Computed values

## hexagonal titanium(IV) carbide (space group P-6m2)
PBEsol results
density of electronic states g(E) within roughly 0.2 eV on either side of the Fermi level: 0.196 states/eV per atom
mean Fermi speed: 2.439 10⁵ m/s
energy difference ΔE vs. the rock salt (B1) structure: 700.6 meV per atom

## tetragonal Ag2Al3 (space group I4/mmm), keeping the Ru2Al3 lattice
SCAN+rVV10 results
density of electronic states g(E) within roughly 0.2 eV on either side of the Fermi level: 0.365 states/eV per atom

## hexagonal Hf3Zr3PdSb2 (space group P-62m), (0001) biaxial strain, ε = +1.5%
WC results
density of electronic states g(E) within roughly 0.2 eV on either side of the Fermi level: 0.603 states/eV per atom

## trigonal CoNi3Sn2 (space group P-3m1), (0001) biaxial strain, ε = -1.2%
r2SCAN results
density of electronic states g(E) within roughly 0.2 eV on either side of the Fermi level: 0.643 states/eV per atom
strain energy: 5.061 meV per atom
average in-plane stress (tensile positive): -5.166 GPa

## hexagonal AlV3C2N2 (space group P-6m2)
r2SCAN results
density of electronic states g(E) within roughly 0.2 eV on either side of the Fermi level: 0.354 states/eV per atom
spin polarization P close to the Fermi level: 25.60 %
largest on-site spin moment: 0.744 Bohr magnetons

## tetragonal ordered PtIn0.75Ga0.25 (space group I4/mmm)
optPBE-vdW results
density of electronic states g(E) within roughly 0.2 eV on either side of the Fermi level: 0.402 states/eV per atom

## tetragonal Cu8Ge (space group I4/mmm), (001) biaxial strain, ε = +1%
MS1 results
density of electronic states g(E) within roughly 0.2 eV on either side of the Fermi level: 0.301 states/eV per atom

## PdNb2Se6, isolated sheet, keeping the PdNb2S6 lattice
PBEsol results
density of electronic states g(E) within roughly 0.2 eV on either side of the Fermi level: 0.208 states/eV per atom

## YTiF6 (space group Fm-3m), +0.5% biaxial strain in the (110) plane
PBEsol results
density of electronic states g(E) within roughly 0.2 eV on either side of the Fermi level: 0.880 states/eV per atom
spin polarization P close to the Fermi level: 100 %
largest on-site spin moment: 0.687 Bohr magnetons
strain energy: 0.395 meV per atom
average in-plane stress (tensile positive): 0.686 GPa

## tetragonal MgGa6Al (space group P4/mmm), external pressure of 7.5 GPa
AM05 results
density of electronic states g(E) within roughly 0.2 eV on either side of the Fermi level: 0.349 states/eV per atom

## tetragonal WPd8 (space group I4/mmm)
WC results
density of electronic states g(E) within roughly 0.2 eV on either side of the Fermi level: 0.779 states/eV per atom

## orthorhombic La2CuN3 (space group Immm), (100) biaxial strain, ε = +2.4%
r2SCAN results
density of electronic states g(E) within roughly 0.2 eV on either side of the Fermi level: 0.570 states/eV per atom
spin polarization P close to the Fermi level: -42.81 %
largest on-site spin moment: 0.113 Bohr magnetons
strain energy: 15.21 meV per atom
average in-plane stress (tensile positive): 6.354 GPa

## Mn3Si (space group Pm-3n), on the lattice of Mo3Si
PBEsol results
density of electronic states g(E) within roughly 0.2 eV on either side of the Fermi level: 1.975 states/eV per atom
spin polarization P close to the Fermi level: 3.68 %
largest on-site spin moment: 2.455 Bohr magnetons
experiment: unstrained Mn3Si (D0_3, Fm-3m): ordered moment = 0.19 μB (for Mn, 4.2 K, B/D sites)

## monoclinic Ni3Al5 (space group C2/m), (001) biaxial strain, ε = -1.5%
PBEsol results
density of electronic states g(E) within roughly 0.2 eV on either side of the Fermi level: 0.345 states/eV per atom
strain energy: 3.237 meV per atom
average in-plane stress (tensile positive): -2.489 GPa

## tetragonal ScMnPb (space group P4/nmm), keeping the ScMnGe lattice
HSE06 results
density of electronic states g(E) within roughly 0.2 eV on either side of the Fermi level: 0.352 states/eV per atom
spin polarization P close to the Fermi level: -64.80 %
largest on-site spin moment: 3.854 Bohr magnetons

## tetragonal Ti3Ru5 (space group P4/mmm)
r2SCAN results
density of electronic states g(E) within roughly 0.2 eV on either side of the Fermi level: 0.771 states/eV per atom
Hill-averaged shear modulus G_H: 111.5 GPa
aggregate Young's modulus Y (VRH): 289.8 GPa
C11: 419.8 GPa
C12: 154.2 GPa
C13: 156.6 GPa

## trigonal LaGa2Si2 (space group P-3m1)
WC results
density of electronic states g(E) within roughly 0.2 eV on either side of the Fermi level: 0.412 states/eV per atom

## monoclinic Ba3Ag2P4 (space group C2/m)
HISS results
remark: doubtful
density of electronic states g(E) within roughly 0.2 eV on either side of the Fermi level: 0.304 states/eV per atom

## tetragonal PdNiSi (space group P4/nmm)
HSE06 results
density of electronic states g(E) within roughly 0.2 eV on either side of the Fermi level: 0.102 states/eV per atom

## rhombohedral AgPt7 (space group R-3m), external pressure of 5 GPa
r2SCAN results
density of electronic states g(E) within roughly 0.2 eV on either side of the Fermi level: 1.452 states/eV per atom

## orthorhombic LiCoN (space group Pmn21)
HSE06 results
density of electronic states g(E) within roughly 0.2 eV on either side of the Fermi level: 0.284 states/eV per atom

## tetragonal Ni3In (space group I4/mmm)
WC results
density of electronic states g(E) within roughly 0.2 eV on either side of the Fermi level: 1.366 states/eV per atom
mean Fermi speed: 1.837 10⁵ m/s

## HfZr3N4 (space group C2/m), +1.5% uniaxial strain along [100]
LDA results
density of electronic states g(E) within roughly 0.2 eV on either side of the Fermi level: 0.316 states/eV per atom

## hexagonal ZrNiSi (space group P-62m), keeping the ZrRuSi lattice
PBEsol results
density of electronic states g(E) within roughly 0.2 eV on either side of the Fermi level: 0.495 states/eV per atom

## tetragonal iron distannide (space group I4/mcm), (001) biaxial strain, ε = -2.4%
SCAN+rVV10 results
density of electronic states g(E) within roughly 0.2 eV on either side of the Fermi level: 0.454 states/eV per atom
spin polarization P close to the Fermi level: -13.14 %
largest on-site spin moment: 2.120 Bohr magnetons
experiment: unstrained FeSn2 (C16 (CuAl2 type), I4/mcm): ordered moment = 1.64 μB (for Fe, 5 K)

## ScCu3O6 (space group Cmmm), -1% uniaxial strain along [010]
optB88-vdW results
density of electronic states g(E) within roughly 0.2 eV on either side of the Fermi level: 0.672 states/eV per atom

## orthorhombic ordered Hf0.25Ti0.75Ge (space group Pmmm)
LDA results
density of electronic states g(E) within roughly 0.2 eV on either side of the Fermi level: 0.547 states/eV per atom

## La2Rh3Cd (space group R-3m)
vdW-DF3-opt1 results
density of electronic states g(E) within roughly 0.2 eV on either side of the Fermi level: 0.618 states/eV per atom

## trigonal PS2 (space group P-3m1)
SCAN+rVV10 results
density of electronic states g(E) within roughly 0.2 eV on either side of the Fermi level: 0.347 states/eV per atom
mean Fermi speed: 6.155 10⁵ m/s

## Ba5LiZn4 (space group P4/mmm)
r2SCAN results
density of electronic states g(E) within roughly 0.2 eV on either side of the Fermi level: 0.879 states/eV per atom
Hill-averaged shear modulus G_H: 12.27 GPa
aggregate Young's modulus Y (VRH): 30.09 GPa
C11: 34.38 GPa
C12: 11.90 GPa
C13: 12.05 GPa

## tetragonal Zr3NbFe2 (space group P4/mmm)
PBEsol results
density of electronic states g(E) within roughly 0.2 eV on either side of the Fermi level: 0.781 states/eV per atom
Hill-averaged shear modulus G_H: 51.66 GPa
aggregate Young's modulus Y (VRH): 139.5 GPa
C11: 258.1 GPa
C12: 111.2 GPa
C13: 114.7 GPa

## tetragonal Nb8Ru (space group I4/mmm), uniaxial strain ε = -1% along [100]
SG4 results
density of electronic states g(E) within roughly 0.2 eV on either side of the Fermi level: 0.979 states/eV per atom